r2SCAN on HSE06 geometries predicts that B on Ga's site next to Fe on Ga's site in wurtzite GaN (space group P63mc) (charge 0, spin 5/2, about C1 symmetry, nucleus: Ga with 4 N at 1.94 to 1.95 Å, 3.22 Å from the atom with the most spin) (remark: the sign means little, as η is near 1) has a quadrupole coupling eQVzz/h of ⁶⁹Ga of -1.81 MHz. r2SCAN on HSE06 geometries gives a S_O center in beta-Ga2O3 (charge +3, spin 1/2, on the O site with 3 Ga at a mean 1.91 Å, about C1 symmetry, nucleus: Ga with 3 O at 1.78 to 1.81 Å and 1 S at 2.36 Å, 2.36 Å from the atom with the most spin) (remark: this charge is never the stable one) a quadrupole coupling eQVzz/h of ⁶⁹Ga of 59.6 MHz and a net spin on the atom (in its Voronoi cell) of -0.003 electrons.